Relaxed structures from a DFT study of these cases:
- B on Si's site with added H near the interface of SiO2 on Si(001)
- B on Si's site near the interface of SiO2 on Si(001)

They can include metastable forms and reference structures, such as a clean host or a free molecule. Learned potentials proposed many of the starting structures, and made any amorphous part.

A periodic cell (BH7O86Si165, charge +2), relaxed in r2SCAN:
259
Lattice="12.1738 0 0 0 12.1738 0 -0.3008 0.1299 29.8115" pbc="T T T"
O 0.976 8.326 0.007
O 5.981 6.071 0.104
Si 9.368 11.248 0.112
O 3.816 1.394 0.232
Si 2.473 8.946 0.394
Si 2.265 0.93 0.535
O 10.413 10.072 0.479
Si 4.493 5.554 0.627
Si 11.736 7.674 0.624
Si 7.118 10.572 0.62
Si 5.301 1.924 0.695
Si 11.907 3.912 0.724
Si 7.471 6.62 0.662
Si 9.559 3.279 0.889
O 9.895 0.287 1.034
Si 2.326 10.983 1.688
Si 3.524 7.339 1.83
Si 6.117 0.077 1.929
Si 7.205 8.594 1.927
Si 10.907 9.427 1.924
Si 1.109 2.44 1.954
Si 8.415 4.964 2.032
Si 12.105 5.868 1.99
Si 4.824 3.741 2.075
Si 9.662 1.391 2.22
Si 4.175 11.56 3.146
Si 5.33 8.009 3.238
Si 0.515 10.417 3.16
Si 2.921 3.139 3.312
Si 1.767 6.643 3.257
Si 9.038 9.091 3.33
Si 7.803 0.688 3.437
Si 6.646 4.284 3.411
Si 10.245 5.554 3.385
Si 11.578 1.787 3.454
Si 1.123 8.553 4.548
Si 3.543 1.219 4.569
Si 5.987 6.179 4.648
Si 4.75 9.802 4.633
Si 10.869 3.682 4.702
Si 2.357 4.916 4.725
Si 8.439 10.96 4.676
Si 12.118 12.11 4.725
Si 7.198 2.478 4.794
Si 9.645 7.343 4.763
Si 1.773 0.608 6.018
Si 5.325 1.834 6.029
Si 0.515 4.309 6.05
Si 4.195 5.527 6.04
Si 11.515 7.974 6.017
Si 2.925 9.161 5.975
Si 6.59 10.367 6.014
Si 9.055 3.074 6.083
Si 7.795 6.734 6.063
Si 10.254 11.561 6.052
Si 9.654 1.233 7.407
Si 1.132 2.455 7.37
Si 4.759 3.674 7.389
Si 8.414 4.903 7.421
Si 12.088 6.141 7.393
Si 3.552 7.352 7.38
Si 7.191 8.559 7.418
Si 10.872 9.758 7.422
Si 2.346 10.968 7.387
Si 5.969 12.189 7.388
Si 7.804 0.639 8.741
Si 11.484 1.863 8.743
Si 2.943 3.076 8.749
Si 10.257 5.524 8.749
Si 6.582 4.276 8.764
Si 1.738 6.726 8.751
Si 5.367 7.943 8.771
Si 9.033 9.145 8.77
Si 0.52 10.395 8.764
Si 4.154 11.57 8.759
Si -0.085 0.063 10.115
Si 3.542 1.244 10.104
Si 7.193 2.457 10.122
Si 10.886 3.699 10.105
Si 2.345 4.898 10.117
Si 5.95 6.091 10.135
Si 9.621 7.308 10.137
Si 1.11 8.549 10.099
Si 4.75 9.758 10.132
Si 8.413 10.995 10.1
Si 10.247 11.627 11.439
Si 1.73 0.658 11.495
Si 5.359 1.852 11.476
Si 9.047 3.102 11.45
Si 0.548 4.274 11.489
Si 4.135 5.501 11.534
Si 7.779 6.706 11.492
Si 11.465 7.923 11.46
Si 2.917 9.121 11.476
Si 6.581 10.404 11.456
Si 9.642 1.294 12.803
Si -0.041 6.107 12.823
Si 7.144 8.562 12.787
Si 10.825 9.779 12.751
Si 2.309 10.96 12.786
Si 5.976 12.22 12.839
Si 1.169 2.479 12.909
Si 4.728 3.645 12.876
Si 8.386 4.861 12.869
Si 3.483 7.322 12.902
Si 10.3 5.524 14.141
Si 8.959 9.249 14.077
Si 0.473 10.325 14.106
Si 4.125 11.545 14.138
Si 7.816 0.755 14.172
Si 11.477 1.866 14.207
Si 5.335 7.994 14.19
Si 6.543 4.236 14.252
Si 1.698 6.656 14.344
Si 2.993 3.02 14.364
Si 9.697 7.446 15.353
Si 10.779 3.689 15.494
Si 5.923 6.143 15.48
Si 8.358 11.075 15.458
Si -0.132 12.136 15.456
Si 3.58 1.089 15.629
Si 1.04 8.558 15.586
Si 4.735 9.794 15.589
Si 7.063 2.408 15.727
Si 2.405 4.847 15.759
Si 7.88 6.734 16.548
Si 1.76 0.149 16.816
Si 8.858 3.485 16.833
Si 6.422 10.941 16.788
Si 10.263 11.396 16.774
Si 11.227 8.428 16.869
Si 2.791 9.4 16.885
Si 5.516 1.038 17.016
Si 4.297 5.583 17.055
O 8.454 5.203 17.199
O 10.702 9.902 17.304
B 1.203 4.517 17.396
O 2.272 10.87 17.394
O 0.424 5.615 17.611
H 4.806 4.376 17.776
H 9.207 5.462 17.857
O 7.825 7.695 17.855
H 10.017 0.097 17.951
O 1.251 0.963 18.128
O 3.053 8.445 18.207
O 6.874 10.207 18.199
O 11.298 7.685 18.322
O 9.112 3.073 18.396
O 1.282 3.568 18.357
Si 4.145 7.328 18.682
Si 11.686 6.211 18.811
Si 7.024 8.722 18.827
O 10.285 5.351 18.872
O 5.543 8.098 18.973
Si 1.683 2.176 19.091
Si 4.677 1.301 19.247
O 3.283 2.16 19.309
Si 9.636 4.02 19.617
O 4.391 11.974 19.822
O 3.732 6.712 20.148
O 5.726 2.085 20.194
O 0.274 6.171 20.198
O 7.866 8.814 20.192
O 10.804 3.329 20.413
O 0.854 1.991 20.467
O 8.421 4.594 20.464
H 2.154 11.037 20.578
O 6.089 5.696 20.787
H 2.398 7.825 21.023
O 8.094 1.503 21.114
O 8.734 11.147 21.103
Si 3.491 11.368 21.064
O 10.66 0.83 21.162
Si 11.595 2.159 21.195
Si 4.73 6.337 21.403
Si 6.618 2.006 21.544
Si 8.135 9.704 21.527
Si 7.274 4.908 21.552
Si 0.489 6.889 21.642
O 1.638 8.013 21.585
Si 9.165 0.417 21.667
O 4.192 10.049 21.68
O 6.743 3.503 22.149
O 11.288 7.609 22.052
O 3.408 0.332 22.213
O 5.102 7.678 22.205
O 4.023 5.221 22.323
O 6.721 9.831 22.282
O 9.199 9.038 22.519
O 0.811 5.663 22.64
Si 5.249 9.244 22.589
O 5.922 1.045 22.652
O 11.796 2.681 22.703
O 7.787 5.843 22.764
Si 4.391 1.116 23.223
O 3.954 2.665 23.163
O 9.983 4.586 23.189
Si 10.389 8.231 23.23
O 9.061 0.475 23.278
Si 3.899 4.208 23.587
Si 11.008 3.52 23.846
Si 8.963 5.652 23.867
O 9.73 7.045 24.122
Si 1.1 5.29 24.179
O 11.305 9.142 24.21
O 5.007 9.423 24.186
O 2.468 4.461 24.28
O 11.336 0.246 24.451
Si 9.877 0.92 24.594
O 4.289 0.445 24.698
O 10.097 2.516 24.717
O -0.084 4.325 24.736
O 5.061 4.505 24.681
O 1.182 6.653 25.025
O 1.735 11.994 24.961
O 4.82 7.048 25.123
O 8.393 5.093 25.26
Si 5.455 8.499 25.448
O 7.082 8.485 25.594
Si 0.255 12.154 25.598
Si 11.201 9.375 25.822
Si 3.12 12.275 25.768
O 9.1 0.446 25.904
Si 4.957 5.617 25.856
O 9.609 9.426 26.087
O -0.217 10.746 26.285
Si 1.14 7.373 26.47
O 2.28 8.521 26.498
O 0.338 1.315 26.557
O 11.883 8.128 26.619
Si 8.093 9.261 26.605
O 2.936 1.395 26.738
Si 7.755 5.066 26.739
O 3.335 11.006 26.741
O 3.683 5.252 26.761
O 6.289 5.743 26.751
O 7.475 10.748 26.804
O 4.839 8.968 26.876
O 7.461 3.545 27.182
Si 8.293 12.091 27.177
Si 3.345 9.475 27.25
Si 1.575 1.929 27.448
O 1.758 3.55 27.611
O 1.393 6.21 27.592
O 7.274 1.025 27.748
Si 2.483 5.007 27.803
O 8.742 5.865 27.753
O 8.186 8.47 28.013
Si 7.287 2.504 28.393
O 9.332 11.731 28.365
Si 8.748 7.148 28.775
O 3.035 9.374 28.844
O 1.279 1.219 28.881
H -0.156 4.28 29.131
O 5.896 2.602 29.239
H 6.026 10.487 29.192
O 8.56 2.78 29.348
O 3.165 5.154 29.272
O 10.277 7.412 29.318

A periodic cell (BH7O86Si165), relaxed in r2SCAN:
259
Lattice="12.1738 0 0 0 12.1738 0 -0.3008 0.1299 29.8115" pbc="T T T"
O 0.978 8.324 0.004
O 5.985 6.068 0.105
Si 9.37 11.249 0.112
O 3.822 1.385 0.219
Si 2.474 8.946 0.407
Si 2.27 0.922 0.545
O 10.428 10.091 0.485
Si 4.496 5.549 0.642
Si 11.738 7.677 0.637
Si 7.125 10.564 0.633
Si 5.3 1.915 0.708
Si 11.919 3.908 0.739
Si 7.472 6.616 0.676
Si 9.571 3.283 0.899
O 9.883 0.308 1.011
Si 2.333 10.979 1.686
Si 3.529 7.337 1.83
Si 6.124 0.074 1.934
Si 7.214 8.587 1.939
Si 10.918 9.431 1.929
Si 1.125 2.431 1.957
Si 8.423 4.964 2.042
Si 12.11 5.868 1.99
Si 4.831 3.733 2.076
Si 9.669 1.393 2.224
Si 5.335 8.006 3.249
Si 0.524 10.415 3.172
Si 4.182 11.556 3.156
Si 2.928 3.137 3.324
Si 1.774 6.639 3.267
Si 9.05 9.091 3.339
Si 7.814 0.685 3.444
Si 6.651 4.282 3.419
Si 10.256 5.552 3.395
Si 11.589 1.779 3.457
Si 3.552 1.216 4.573
Si 1.133 8.546 4.553
Si 4.758 9.8 4.64
Si 10.883 3.675 4.704
Si 2.372 4.915 4.731
Si 6 6.176 4.653
Si 8.45 10.958 4.682
Si -0.042 12.107 4.733
Si 7.21 2.478 4.799
Si 9.659 7.34 4.77
Si 1.786 0.606 6.03
Si 5.337 1.83 6.035
Si 11.529 7.968 6.031
Si 2.937 9.152 5.986
Si 6.601 10.365 6.025
Si 9.069 3.07 6.091
Si 0.528 4.304 6.057
Si 4.208 5.526 6.052
Si 7.807 6.733 6.072
Si 10.267 11.555 6.061
Si 9.671 1.227 7.414
Si 1.149 2.454 7.38
Si 4.779 3.673 7.397
Si 8.432 4.899 7.428
Si -0.069 6.132 7.404
Si 3.572 7.349 7.395
Si 7.209 8.556 7.425
Si 10.886 9.752 7.432
Si 2.361 10.961 7.396
Si 5.987 12.189 7.395
Si 7.82 0.637 8.753
Si 11.499 1.859 8.754
Si 2.96 3.075 8.758
Si 6.602 4.27 8.775
Si 10.274 5.518 8.764
Si 1.757 6.719 8.764
Si 5.392 7.934 8.787
Si 9.048 9.143 8.786
Si 0.535 10.387 8.776
Si 4.173 11.566 8.767
Si -0.069 0.055 10.126
Si 3.562 1.24 10.111
Si 7.226 2.458 10.137
Si 10.902 3.691 10.124
Si 2.37 4.893 10.134
Si 9.641 7.303 10.15
Si 1.126 8.539 10.114
Si 4.779 9.756 10.141
Si 8.438 10.996 10.117
Si 5.987 6.088 10.155
Si 1.746 0.658 11.5
Si 5.382 1.849 11.477
Si 9.063 3.097 11.481
Si 0.567 4.269 11.502
Si 4.167 5.492 11.544
Si 7.821 6.676 11.525
Si 11.481 7.913 11.479
Si 2.947 9.116 11.478
Si 6.609 10.396 11.477
Si 10.264 11.64 11.464
Si 9.697 1.306 12.848
Si -0.036 6.093 12.847
Si 7.182 8.547 12.803
Si 10.846 9.778 12.761
Si 2.333 10.954 12.783
Si 1.182 2.469 12.921
Si 4.769 3.636 12.888
Si 8.465 4.862 12.934
Si 3.513 7.319 12.906
Si 6.003 12.223 12.85
Si 8.995 9.233 14.099
Si 0.502 10.318 14.107
Si 4.144 11.549 14.142
Si 7.843 0.754 14.182
Si 10.373 5.453 14.235
Si 5.37 7.972 14.195
Si 11.494 1.922 14.26
Si 3.009 3.036 14.349
Si 6.581 4.225 14.267
Si 1.728 6.635 14.322
Si 9.738 7.424 15.373
Si -0.096 12.146 15.433
Si 5.919 6.117 15.509
Si 8.38 11.071 15.468
Si 3.593 1.102 15.627
Si 1.056 8.532 15.57
Si 4.766 9.786 15.575
Si 7.148 2.422 15.753
Si 11.129 3.744 15.752
Si 2.324 4.813 15.76
Si 7.899 6.719 16.543
Si 1.78 0.117 16.815
Si 9.005 3.474 16.821
Si 6.433 10.947 16.793
Si 10.303 11.406 16.756
Si 11.255 8.432 16.885
Si 2.818 9.366 16.85
Si 5.537 1.069 17.009
Si 4.236 5.541 17.04
B 0.755 4.354 17.09
O 8.498 5.196 17.188
O 10.737 9.918 17.301
O 2.307 10.833 17.36
O 0.385 5.647 17.564
H 4.789 4.362 17.777
H 9.234 5.483 17.844
H 10.058 0.114 17.93
O 7.839 7.686 17.855
O 1.271 0.836 18.181
O 1.019 3.446 18.156
O 3.074 8.434 18.191
O 6.854 10.192 18.209
O 9.162 3.095 18.42
O 11.346 7.737 18.365
Si 4.142 7.291 18.654
Si 11.719 6.231 18.784
Si 7.018 8.7 18.815
O 10.286 5.414 18.913
Si 1.579 2.199 18.984
O 5.548 8.054 18.97
Si 4.584 1.388 19.197
O 3.198 2.267 19.203
Si 9.639 4.076 19.625
O 4.282 12.066 19.797
O 3.716 6.71 20.14
O 5.62 2.148 20.196
O 0.31 6.173 20.183
O 7.851 8.809 20.192
O 0.807 2.033 20.415
O 10.771 3.411 20.495
O 8.39 4.617 20.456
H 2.118 11.004 20.602
O 6.071 5.715 20.811
H 2.385 7.833 20.989
Si 3.447 11.409 21.049
O 10.609 0.88 21.127
O 8.012 1.476 21.07
O 8.735 11.147 21.11
Si 11.573 2.195 21.177
Si 4.705 6.361 21.398
Si 6.552 2.017 21.51
Si 8.136 9.699 21.519
Si 9.126 0.442 21.637
Si 7.256 4.91 21.554
Si 0.502 6.876 21.625
O 1.664 7.991 21.611
O 4.226 10.128 21.666
O 6.726 3.5 22.142
O 11.303 7.601 22.051
O 3.333 0.36 22.214
O 5.063 7.715 22.19
O 4.006 5.251 22.339
O 6.735 9.824 22.302
O 9.209 9.029 22.504
O 5.865 1.048 22.622
O 0.801 5.652 22.639
Si 5.242 9.276 22.576
O 11.795 2.654 22.712
O 7.775 5.827 22.781
Si 4.343 1.129 23.208
O 3.927 2.685 23.17
O 9.98 4.574 23.196
Si 10.394 8.221 23.218
O 9.04 0.527 23.253
Si 3.889 4.229 23.59
Si 11.011 3.508 23.846
Si 8.961 5.641 23.87
O 9.73 7.037 24.113
Si 1.089 5.295 24.179
O 11.298 9.134 24.211
O 4.991 9.438 24.178
O 2.466 4.482 24.3
O 11.309 0.236 24.453
Si 9.856 0.927 24.582
O 4.259 0.448 24.682
O 10.102 2.516 24.735
O -0.085 4.318 24.738
O 5.057 4.514 24.683
O 1.156 6.66 25.023
O 1.709 11.993 24.957
O 4.81 7.056 25.119
O 8.403 5.092 25.272
Si 5.44 8.512 25.436
O 7.067 8.496 25.589
Si 0.232 12.155 25.6
Si 11.187 9.371 25.822
Si 3.097 12.274 25.758
O 9.073 0.438 25.885
Si 4.955 5.628 25.856
O 9.594 9.424 26.081
O -0.235 10.744 26.286
Si 1.127 7.371 26.473
O 2.268 8.52 26.496
O 0.324 1.313 26.562
O 11.87 8.128 26.625
Si 8.079 9.261 26.608
O 2.92 1.394 26.727
Si 7.755 5.072 26.747
O 6.293 5.759 26.741
O 3.314 11.004 26.729
O 3.686 5.261 26.767
O 7.464 10.748 26.809
O 4.825 8.976 26.866
O 7.448 3.554 27.192
Si 8.287 12.091 27.178
Si 3.33 9.476 27.252
Si 1.567 1.926 27.455
O 1.761 3.548 27.609
O 1.39 6.205 27.587
O 7.281 1.034 27.75
Si 2.486 5.006 27.81
O 8.741 5.87 27.761
O 8.177 8.464 28.01
Si 7.29 2.51 28.407
O 9.332 11.724 28.357
Si 8.745 7.151 28.79
O 3.028 9.375 28.841
O 1.281 1.212 28.884
H -0.153 4.275 29.141
O 5.899 2.598 29.249
H 6.035 10.478 29.203
O 8.569 2.794 29.348
O 3.168 5.153 29.275
O 10.275 7.424 29.323

A periodic cell (BH7O86Si165), relaxed in r2SCAN:
259
Lattice="12.1738 0 0 0 12.1738 0 -0.3008 0.1299 29.8115" pbc="T T T"
O 0.976 8.328 0.004
O 5.982 6.07 0.104
Si 9.367 11.255 0.105
O 3.821 1.389 0.215
Si 2.471 8.953 0.406
Si 2.269 0.927 0.54
O 10.427 10.098 0.481
Si 4.493 5.553 0.641
Si 11.736 7.681 0.636
Si 7.123 10.567 0.629
Si 5.3 1.921 0.703
Si 11.918 3.912 0.739
Si 7.47 6.619 0.671
Si 9.569 3.288 0.896
O 9.878 0.315 1.003
Si 2.33 10.984 1.685
Si 3.527 7.342 1.827
Si 6.122 0.077 1.931
Si 7.212 8.59 1.935
Si 10.915 9.436 1.926
Si 1.123 2.433 1.955
Si 8.421 4.968 2.039
Si 12.108 5.872 1.989
Si 4.829 3.736 2.074
Si 9.666 1.396 2.219
Si 5.334 8.008 3.247
Si 0.522 10.417 3.172
Si 4.181 11.559 3.155
Si 2.927 3.138 3.322
Si 1.773 6.641 3.266
Si 9.047 9.093 3.336
Si 7.812 0.686 3.441
Si 6.65 4.284 3.417
Si 10.254 5.554 3.394
Si 11.586 1.779 3.453
Si 3.551 1.218 4.573
Si 1.131 8.547 4.553
Si 4.757 9.801 4.639
Si 10.88 3.675 4.701
Si 2.369 4.915 4.73
Si 5.998 6.178 4.652
Si 8.447 10.959 4.68
Si -0.045 12.108 4.732
Si 7.208 2.479 4.797
Si 9.656 7.341 4.768
Si 1.783 0.606 6.029
Si 5.336 1.83 6.035
Si 11.526 7.967 6.029
Si 2.936 9.152 5.986
Si 6.599 10.366 6.025
Si 9.067 3.069 6.09
Si 0.524 4.302 6.056
Si 4.206 5.525 6.05
Si 7.805 6.734 6.072
Si 10.264 11.554 6.061
Si 9.668 1.226 7.414
Si 1.144 2.452 7.381
Si 4.778 3.673 7.397
Si 8.43 4.899 7.427
Si -0.072 6.13 7.403
Si 3.571 7.347 7.394
Si 7.207 8.557 7.427
Si 10.882 9.75 7.431
Si 2.359 10.961 7.394
Si 5.986 12.189 7.397
Si 7.82 0.636 8.755
Si 11.494 1.855 8.758
Si 2.957 3.073 8.756
Si 6.601 4.267 8.777
Si 10.27 5.516 8.764
Si 1.755 6.717 8.762
Si 5.392 7.928 8.787
Si 9.046 9.142 8.791
Si 0.533 10.385 8.772
Si 4.171 11.563 8.767
Si -0.076 0.046 10.129
Si 3.561 1.239 10.109
Si 7.229 2.456 10.141
Si 10.896 3.688 10.126
Si 2.37 4.891 10.133
Si 1.123 8.537 10.109
Si 4.778 9.75 10.139
Si 8.436 10.996 10.122
Si 5.991 6.084 10.16
Si 9.634 7.297 10.153
Si 1.742 0.651 11.494
Si 5.382 1.844 11.475
Si 9.062 3.1 11.493
Si 0.565 4.268 11.497
Si 4.168 5.483 11.544
Si 7.822 6.666 11.541
Si 11.477 7.913 11.473
Si 2.943 9.11 11.474
Si 6.607 10.384 11.477
Si 10.259 11.636 11.479
Si -0.043 6.093 12.838
Si 7.175 8.538 12.812
Si 10.819 9.758 12.769
Si 2.333 10.949 12.78
Si 5.998 12.212 12.841
Si 9.696 1.309 12.862
Si 1.178 2.464 12.912
Si 4.793 3.634 12.889
Si 3.525 7.319 12.901
Si 8.46 4.855 12.962
Si 8.981 9.198 14.13
Si 0.482 10.328 14.085
Si 4.143 11.539 14.143
Si 7.831 0.741 14.172
Si 10.384 5.47 14.247
Si 5.368 7.961 14.206
Si 11.503 1.936 14.273
Si 3.025 3.001 14.319
Si 6.578 4.218 14.304
Si 1.731 6.629 14.3
Si 9.695 7.389 15.435
Si -0.102 12.148 15.43
Si 5.945 6.137 15.535
Si 1.055 8.549 15.545
Si 8.37 11.063 15.457
Si 3.601 1.087 15.633
Si 4.767 9.78 15.578
Si 2.355 4.777 15.72
Si 7.184 2.392 15.757
Si 11.103 3.759 15.77
Si 7.93 6.567 16.677
Si 10.283 11.431 16.746
Si 1.775 0.111 16.809
Si 2.814 9.366 16.843
Si 6.44 10.928 16.8
Si 8.966 3.544 16.875
Si 11.228 8.467 16.859
Si 5.549 1.061 17.009
B 0.736 4.239 16.965
Si 4.242 5.529 17.034
H 0.822 6.405 16.99
O 8.324 5.045 17.13
O 10.73 9.945 17.301
O 2.294 10.826 17.366
O 0.478 5.708 17.579
H 4.783 4.346 17.772
H 10.042 0.141 17.916
O 7.853 7.594 17.949
O 0.982 3.453 18.107
O 1.249 0.844 18.164
O 3.034 8.402 18.17
O 6.894 10.146 18.188
O 11.425 7.785 18.346
O 9.21 3.071 18.438
Si 4.127 7.283 18.653
Si 7.02 8.661 18.826
O 10.415 5.394 18.899
Si 11.711 6.304 18.859
O 5.52 8.07 18.946
Si 1.552 2.21 18.96
Si 4.566 1.405 19.182
O 3.171 2.283 19.172
Si 9.643 4.134 19.58
O 4.255 12.085 19.786
O 3.701 6.731 20.149
O 5.586 2.169 20.192
O 0.415 6.269 20.18
O 7.811 8.807 20.227
O 0.762 2.089 20.378
O 8.394 4.726 20.387
O 10.699 3.452 20.552
H 2.112 11.012 20.622
O 6.06 5.75 20.802
O 7.988 1.464 21.039
O 10.596 0.894 21.107
H 2.419 7.917 21.067
O 8.736 11.147 21.11
Si 3.442 11.432 21.053
Si 11.532 2.23 21.166
Si 4.7 6.387 21.403
Si 6.548 2.042 21.486
Si 7.273 4.954 21.508
Si 8.127 9.708 21.534
Si 9.115 0.453 21.619
Si 0.544 6.922 21.663
O 1.707 8.035 21.707
O 4.235 10.161 21.673
O 11.322 7.625 22.044
O 6.761 3.53 22.087
O 3.332 0.392 22.207
O 5.057 7.745 22.191
O 4.005 5.279 22.348
O 6.739 9.85 22.339
O 9.212 9.034 22.505
O 5.864 1.091 22.619
O 0.806 5.667 22.642
Si 5.242 9.302 22.589
O 11.791 2.653 22.709
O 7.785 5.851 22.757
O 9.035 0.552 23.237
Si 4.342 1.158 23.203
O 3.92 2.712 23.168
O 9.976 4.577 23.197
Si 10.4 8.23 23.216
Si 3.889 4.253 23.596
Si 11.008 3.51 23.84
Si 8.958 5.651 23.856
O 9.744 7.038 24.103
Si 1.085 5.304 24.186
O 11.303 9.141 24.212
O 4.977 9.454 24.19
O 2.468 4.504 24.311
O 11.302 0.239 24.447
Si 9.85 0.935 24.571
O 4.254 0.468 24.674
O 10.102 2.522 24.738
O -0.086 4.321 24.732
O 5.059 4.527 24.688
O 1.704 12.004 24.949
O 1.14 6.671 25.027
O 4.806 7.067 25.123
O 8.384 5.111 25.259
Si 5.434 8.523 25.442
O 7.062 8.505 25.589
Si 0.226 12.164 25.593
Si 3.093 0.112 25.749
Si 11.185 9.381 25.822
O 9.063 0.439 25.871
Si 4.953 5.64 25.862
O 9.59 9.432 26.075
O -0.238 10.754 26.284
Si 1.121 7.382 26.477
O 2.264 8.529 26.497
O 0.32 1.321 26.557
O 11.865 8.141 26.633
Si 8.077 9.269 26.607
O 2.915 1.403 26.722
Si 7.752 5.083 26.739
O 6.29 5.771 26.749
O 3.312 11.013 26.718
O 3.684 5.271 26.771
O 7.459 10.755 26.809
O 4.821 8.984 26.874
O 7.448 3.565 27.185
Si 8.285 12.099 27.17
Si 3.325 9.488 27.25
Si 1.563 1.934 27.45
O 1.757 3.556 27.605
O 1.387 6.213 27.588
O 7.282 1.044 27.743
Si 2.482 5.014 27.811
O 8.743 5.878 27.75
O 8.179 8.472 28.008
O 9.33 11.73 28.349
Si 7.29 2.52 28.401
Si 8.745 7.155 28.785
O 3.02 9.391 28.84
O 1.279 1.219 28.879
H -0.153 4.278 29.141
O 5.899 2.605 29.244
H 6.031 10.48 29.2
O 8.568 2.804 29.342
O 3.162 5.157 29.277
O 10.273 7.427 29.322
